Within HSE06, moganite (SiO2) [C2/c] (+3% uniaxial strain along [100], other dimensions held) is found to have a theoretical VBM–CBM gap of 7.7 eV. Experimentally, unstrained SiO2 (phase not stated) has a band gap of 9.0 eV (indirect).